HSE06 on r2SCAN geometries predicts that a Zn atom (with a share of the trapped electrons; neighbours O at 1.97, 2.17 and 2.19 Å; nearest metal Zn at 2.43 Å; 3.58 Å from the defect) at interstitial H (charge -1; as a hydroxyl; nearest metals Zn at 2.6 Å, In at 2.8 Å, Ga at 2.9 Å, Ga at 2.9 Å and In at 3.1 Å) in amorphous InGaZnO4 of low density (5.53 g/cm³) (remark: such values missed their lab check; a learned potential made the glass; it may ionize in a larger cell; metals trap two of the electrons, and in HSE06 such forms are almost never as stable as charge +1) has a ⁶⁷Zn NQCC (C_Q) of -28.9 MHz and an EFG tensor asymmetry of 0.22. LAK on r2SCAN geometries gives a Zn atom (bonded to 4 O at 1.92 to 2.06 Å) in a-In–Ga–Zn–O with cation ratio In:Ga:Zn = 4:2:3 (quenched, defect-free, sample ID 3) (remark: such values missed their lab check; a learned potential made the glass) a ⁶⁷Zn NQCC (C_Q) of 19.6 MHz. LAK on r2SCAN geometries gives a Zn atom (bonded to 4 O; 3.06 Å from the defect) at an O vacancy (charge 0; the missing O was bonded to 2 In and 1 Zn; nearest metals Zn at 1.6 Å, In at 1.9 Å, In at 2.3 Å, Zn at 2.7 Å and Zn at 3.1 Å) in amorphous indium-zinc oxide (1:3 In:Zn) (remark: such values missed their lab check; a learned potential made the glass; it may ionize in a larger cell) a ⁶⁷Zn NQCC (C_Q) of -27.6 MHz. LAK on r2SCAN geometries predicts that a Zn atom (bonded to 4 O; 3.13 Å from the defect) at interstitial H (charge -1; as H on metal; nearest metals Zn at 1.7 Å, In at 2.0 Å, In at 2.6 Å, Zn at 3.0 Å and Ga at 3.1 Å) in a-In–Ga–Zn–O with cation ratio In:Ga:Zn = 5:1:6 (remark: such values missed their lab check; a learned potential made the glass; usually not the lowest form at this charge) has a ⁶⁷Zn NQCC (C_Q) of 32.2 MHz. r2SCAN predicts that a Zn atom (bonded to 4 O; 3.26 Å from the defect) at an O vacancy (charge 0; the missing O was bonded to 3 In and 1 Zn; nearest metals In at 1.7 Å, In at 2.1 Å, Zn at 2.3 Å, In at 2.4 Å and Zn at 3.3 Å) in a-In–Ga–Zn–O with cation ratio In:Ga:Zn = 4:1:1 (remark: such values missed their lab check; a learned potential made the glass; it may ionize in a larger cell; the sign means little, as η is near 1) has a ⁶⁷Zn NQCC (C_Q) of -15.4 MHz and an EFG tensor asymmetry of 0.95. r2SCAN predicts that a Zn atom (bonded to 4 O at 1.90 to 2.03 Å) in amorphous Ga-Zn oxide (Ga:Zn = 1:2) (defect-free, quenched sample 2) (remark: such values missed their lab check; a learned potential made the glass) has a ⁶⁷Zn NQCC (C_Q) of 20.2 MHz and an EFG tensor asymmetry of 0.78. LAK on r2SCAN geometries gives a Zn atom (bonded to 5 O; to 4 O without the defect; 2.67 Å from the defect) at interstitial H (charge -1; as a hydroxyl; nearest metals Ga at 2.4 Å, Zn at 2.7 Å, Ga at 2.9 Å, In at 3.1 Å and In at 3.2 Å) in a-In–Ga–Zn–O with cation ratio In:Ga:Zn = 1:3:2 (remark: such values missed their lab check; a learned potential made the glass; metals trap two of the electrons, and in HSE06 such forms are almost never as stable as charge +1; includes a lasting rearrangement of the glass) a ⁶⁷Zn NQCC (C_Q) of 20.0 MHz. r2SCAN predicts that a Zn atom (bonded to 4 O; 3.60 Å from the defect) at interstitial H (charge -1; as H on metal; nearest metals Zn at 1.6 Å, Zn at 1.6 Å, In at 2.7 Å, Zn at 3.1 Å and Zn at 3.2 Å) in amorphous In-Ga-Zn oxide (In:Ga:Zn = 1:3:6) (remark: such values missed their lab check; a learned potential made the glass; usually not the lowest form at this charge; includes a lasting rearrangement of the glass) has a ⁶⁷Zn NQCC (C_Q) of -17.4 MHz and an EFG tensor asymmetry of 0.72. r2SCAN gives a Zn atom (bonded to 4 O at 1.98 to 2.04 Å) in amorphous indium-zinc oxide (1:5 In:Zn) (quenched, defect-free, sample ID 1) (remark: such values missed their lab check; a learned potential made the glass) a ⁶⁷Zn NQCC (C_Q) of -18.4 MHz and an EFG tensor asymmetry of 0.54. r2SCAN predicts that a Zn atom (bonded to 4 O at 1.96 to 1.98 Å) in a-In–Ga–Zn–O with cation ratio In:Ga:Zn = 2:1:3 (quenched, defect-free, sample ID 1) (remark: such values missed their lab check; a learned potential made the glass) has a ⁶⁷Zn NQCC (C_Q) of 33.2 MHz and an EFG tensor asymmetry of 0.09. r2SCAN gives a Zn atom (bonded to 4 O at 1.93 to 2.14 Å) in amorphous gallium-zinc oxide (1:1 Ga:Zn) (quenched, defect-free, sample ID 2) (remark: such values missed their lab check; a learned potential made the glass) a ⁶⁷Zn NQCC (C_Q) of 24.1 MHz and an EFG tensor asymmetry of 0.56. LAK on r2SCAN geometries gives a Zn atom (with a share of the trapped electrons; neighbours O at 1.92 and 2.00 Å; nearest metal Ga at 2.34 Å; 4.21 Å from the defect) at an O vacancy holding one H (charge -1; as H on metal; the missing O was bonded to 2 Ga and 1 Zn; nearest metals Ga at 1.7 Å, Zn at 1.8 Å, Ga at 2.5 Å, Zn at 3.1 Å and Zn at 3.3 Å) in amorphous gallium-zinc oxide (1:5 Ga:Zn) (remark: such values missed their lab check; a learned potential made the glass; metals trap two of the electrons, and in HSE06 such forms are almost never as stable as charge +1) a ⁶⁷Zn NQCC (C_Q) of 47.4 MHz and an EFG tensor asymmetry of 0.32. r2SCAN gives a Zn atom (neighbours O at 1.85, 1.87 and 1.99 Å; nearest metal Zn at 3.10 Å; 1.89 Å from the defect) at an O vacancy (charge +2; the missing O was bonded to 3 In and 1 Zn; nearest metals Zn at 1.9 Å, In at 2.3 Å, In at 2.4 Å, In at 2.6 Å and In at 3.4 Å) in a-In–Ga–Zn–O with cation ratio In:Ga:Zn = 3:1:2 (remark: such values missed their lab check; a learned potential made the glass; includes a lasting rearrangement of the glass) a ⁶⁷Zn NQCC (C_Q) of 49.1 MHz and an EFG tensor asymmetry of 0.66. r2SCAN with semicore states gives a Zn atom (bonded to 3 O at 1.84 to 1.95 Å) in a-In–Ga–Zn–O with cation ratio In:Ga:Zn = 5:1:3 (quenched, defect-free, sample ID 1) (remark: such values missed their lab check; a learned potential made the glass) a ⁶⁷Zn NQCC (C_Q) of 56.2 MHz. HSE06 on r2SCAN geometries predicts that a Zn atom (bonded to 4 O; 3.33 Å from the defect) at interstitial H (charge -1; as H on metal; nearest metals Zn at 1.7 Å, Zn at 1.8 Å, In at 2.2 Å, Zn at 3.3 Å and Zn at 3.3 Å) in amorphous In-Zn oxide (In:Zn = 1:1) (remark: such values missed their lab check; a learned potential made the glass; usually not the lowest form at this charge; includes a lasting rearrangement of the glass) has a ⁶⁷Zn NQCC (C_Q) of -24.8 MHz. r2SCAN gives a Zn atom (bonded to 3 O; to 4 O without the defect; 2.06 Å from the defect) at an O vacancy holding two H (charge +2; as one H on metal and a hydroxyl; the missing O was bonded to 1 Ga and 3 Zn; nearest metals Zn at 1.8 Å, Zn at 1.9 Å, Zn at 2.1 Å, Ga at 2.4 Å and In at 3.4 Å) in a-In–Ga–Zn–O with cation ratio In:Ga:Zn = 1:2:1 (remark: such values missed their lab check; a learned potential made the glass; the sign means little, as η is near 1) a ⁶⁷Zn NQCC (C_Q) of 39.8 MHz and an EFG tensor asymmetry of 0.99. LAK on r2SCAN geometries predicts that a Zn atom (bonded to 4 O; 2.85 Å from the defect) at an O vacancy holding one H (charge +1; as H on metal; the missing O was bonded to 1 In and 2 Zn; nearest metals Zn at 1.8 Å, Zn at 1.9 Å, In at 2.8 Å, Zn at 2.8 Å and Zn at 3.3 Å) in a-In–Ga–Zn–O with cation ratio In:Ga:Zn = 1:1:2 (remark: such values missed their lab check; a learned potential made the glass) has a ⁶⁷Zn NQCC (C_Q) of -11.0 MHz. LAK on r2SCAN geometries predicts that a Zn atom (bonded to 4 O; 3.94 Å from the defect) at an O vacancy holding one H (charge -1; as H on metal; the missing O was bonded to 2 In and 2 Zn; nearest metals Ga at 1.6 Å, In at 1.6 Å, Zn at 2.1 Å, Ga at 3.2 Å and Zn at 3.4 Å) in a-In–Ga–Zn–O with cation ratio In:Ga:Zn = 3:1:1 (remark: such values missed their lab check; a learned potential made the glass; it may ionize in a larger cell; metals trap two of the electrons, and in HSE06 such forms are almost never as stable as charge +1; the sign means little, as η is near 1) has a ⁶⁷Zn NQCC (C_Q) of -12.7 MHz. HSE06 on r2SCAN geometries predicts that a Zn atom (bonded to 4 O; 2.73 Å from the defect) at interstitial H (charge +1; as a hydroxyl; nearest metals Zn at 2.5 Å, Zn at 2.5 Å, Zn at 2.6 Å, Zn at 2.7 Å and Ga at 3.2 Å) in amorphous In-Ga-Zn oxide (In:Ga:Zn = 1:1:4) (remark: such values missed their lab check; a learned potential made the glass) has a ⁶⁷Zn NQCC (C_Q) of -21.7 MHz.